1. MgPtC₂N₂ in #139: r2SCAN meta-GGA density 4.71 g/cm³, energy above competing phases 421 meV/atom, cohesive energy 5.45 eV/atom
2. Mn₃LiC in #221: r2SCAN meta-GGA density 4.69 g/cm³, energy above competing phases 59 meV/atom, cohesive energy 3.79 eV/atom, states at Fermi level 0.48 per eV per atom
3. Li₃TeS₃Br in #160: r2SCAN meta-GGA density 2.83 g/cm³, energy above competing phases 31 meV/atom, cohesive energy 3.15 eV/atom
4. Pt₂Te₃ in #166: r2SCAN+D4 density 10.67 g/cm³, states at Fermi level 0.26 per eV per atom
5. NbTa₂Br₆Cl in #139: r2SCAN+rVV10 density 5.81 g/cm³, cohesive energy 4.43 eV/atom
6. CoNa₅O₄F₂ in #2: r2SCAN meta-GGA density 2.95 g/cm³, energy above competing phases 44 meV/atom, cohesive energy 3.82 eV/atom
7. YPO₄ in #216: r2SCAN meta-GGA density 2.05 g/cm³, energy above competing phases 261 meV/atom, cohesive energy 6.18 eV/atom; vs observed: YPO4 (xenotime, I41/amd): density = 4.277 g/cm³ (X-ray density)
8. SnFr₄Po₂Se in #36: r2SCAN+rVV10 density 5.87 g/cm³, energy above competing phases 46 meV/atom
9. La2Pt3Sn3 in P63/mcm, no spin: r2SCAN meta-GGA density 9.84 g/cm³, cohesive energy 5.16 eV/atom, states at Fermi level 0.543 per eV per atom
10. AuAgTl₂S₂ in #15: r2SCAN meta-GGA density 8.23 g/cm³, energy above competing phases 23 meV/atom, cohesive energy 3.01 eV/atom
11. CdB₂O₄ in #14: r2SCAN meta-GGA density 4.43 g/cm³, energy above competing phases 34 meV/atom, cohesive energy 5.77 eV/atom
12. Cs3VF6 in I4/m: r2SCAN+rVV10 density 4.58 g/cm³, energy above competing phases -19 meV/atom, cohesive energy 4.48 eV/atom
13. CrAl₃O₆ in #146: r2SCAN meta-GGA density 4.32 g/cm³, energy above competing phases 20 meV/atom, cohesive energy 6.20 eV/atom
14. BaZrB₂O₆ in #167: r2SCAN meta-GGA density 4.37 g/cm³, energy above competing phases -30 meV/atom, cohesive energy 6.89 eV/atom
15. FeCdF₄ in #109: r2SCAN+U density 4.93 g/cm³
16. VK₂CsS₄ in #81: r2SCAN+rVV10 density 2.68 g/cm³, energy above competing phases 74 meV/atom, cohesive energy 3.82 eV/atom
17. CoF₂ in #122: r2SCAN+U density 2.14 g/cm³, energy above competing phases 249 meV/atom; vs observed: CoF2 (P42/mnm): density = 4.46 g/cm³ (298 K)
18. P₄S₃ in #160: r2SCAN+rVV10 density 2.17 g/cm³, energy above competing phases 5 meV/atom, cohesive energy 3.50 eV/atom; vs observed: P4S3 (phase not stated): density = 2.03 g/cm³ (290 K, orthorhombic)
19. V₆O₁₃ in #12: GGA-PBE density 3.86 g/cm³, energy above competing phases -22 meV/atom, cohesive energy 6.19 eV/atom, states at Fermi level 0.37 per eV per atom; vs observed: density = 3.9 g/cm³ (monoclinic)
20. ordered Cs₀.₂₅Li₀.₇₅N₃ in #81: r2SCAN meta-GGA density 1.93 g/cm³, energy above competing phases 120 meV/atom, cohesive energy 4.02 eV/atom
21. Cu2Mn2OTe2 in I4/mmm: r2SCAN meta-GGA density 6.58 g/cm³, cohesive energy 3.71 eV/atom
22. UThSb₂As₂ in #107: r2SCAN+rVV10 density 9.30 g/cm³, energy above competing phases 46 meV/atom, cohesive energy 4.93 eV/atom, states at Fermi level 0.33 per eV per atom
23. Y₂O₂BrCl in #99: r2SCAN meta-GGA density 4.61 g/cm³, energy above competing phases 17 meV/atom, cohesive energy 6.08 eV/atom
24. Li6GdAg3 in C2/m: r2SCAN meta-GGA density 4.61 g/cm³, energy above competing phases 30 meV/atom, cohesive energy 2.32 eV/atom, states at Fermi level 0.40 per eV per atom